{"compound": "MnFePtNi", "space_group": "Cmmm, #65", "system": "P = 3 GPa", "method": "DFT (LDA)", "unit-cell parameter a [Å]": 7.126, "unit cell dimension b [Å]": 10.03, "lattice parameter c [Å]": 2.558, "mass per unit volume [g/cm³]": 13.25, "average nearest-neighbour interatomic distance [Å]": 2.349, "minimum distance from Mn to its nearest neighbors [Å]": 2.102}
{"compound": "RbLaSi4", "space_group": "Pmmm", "method": "DFT-PBEsol", "unit-cell parameter a [Å]": 3.919, "unit cell dimension b [Å]": 4.406, "lattice parameter c [Å]": 9.031, "mass per unit volume [g/cm³]": 3.586, "average nearest-neighbour interatomic distance [Å]": 2.686}